Cs₂NpCl₆ [Fm3̄m, no. 225]
functional: PBEsol
Poisson's ratio (Hill average): 0.298
longitudinal speed of sound in a polycrystal: 2.017 km/s
transverse speed of sound in a polycrystal: 1.082 km/s
elastic Debye temperature: 113.0 K

Ca2FePtO6 [R-3]
functional: r²SCAN
formation energy: -1.97 eV/atom

Pb₂ZnSnTe₄ [P4/mmm, no. 123], 0.5 GPa
functional: r²SCAN
volume: 31.5 Å³/atom

C5H8NO3PS [P21/c], at 4.5 GPa
functional: rVV10
theoretical band gap: 2.43 eV

BaCa₃O₁₂ [C2, no. 5]
functional: r²SCAN
onset of strong absorption (10 per μm): 5.146 eV
reflectance at 589 nm: 8.579 %
refractive index at 589 nm: 1.828
extinction coefficient at 589 nm: 0.000
refractive index at 193 nm: 1.819
extinction coefficient at 193 nm: 0.236

YbNi2Ge2 [I4/mmm]
functional: r²SCAN
lattice constant a: 4.014 Å
lattice constant c: 9.832 Å
density: 9.135 g/cm³
mean distance to the nearest neighbour: 2.486 Å
shortest distance from Ni to its first shell of neighbours: 2.329 Å
longest distance from Ni to its first shell of neighbours: 2.329 Å
experiment: a = 4.001, c = 9.733 Å (CeAl2Ga2 type)

Ag₂CoI₄ [P4̄2m, no. 111], all spins aligned parallel
functional: LDA
net magnetic moment: 0.43 μB/atom

SiAsS₃ [C2/m, no. 12]
functional: TASK
onset of strong absorption (10 per μm): 2.635 eV
reflectance at 589 nm: 26.96 %
refractive index at 589 nm: 3.160
extinction coefficient at 589 nm: 0.000
refractive index at 193 nm: 1.382
extinction coefficient at 193 nm: 1.235

Zn₂WMoN₄ [P6̄m2, no. 187]
functional: r²SCAN
hole mass (harmonic mean over directions): 0.726 m_e

La₃MnSb₅ [P6₃/mcm, no. 193]
functional: EV93
net magnetic moment: 0.39 μB/atom

TiNAt [Pmmn, no. 59]
functional: B3PW91
theoretical smallest direct gap: 0.230 eV

Al₄AsSb₃ [I4̄2m, no. 121]
functional: revTPSS
formation energy: -0.17 eV/atom